Calculated properties

According to DFT (r2SCAN), Ge2TeSe (space group Pm) has a total magnetic moment per atom of 0.0 μ_B/atom.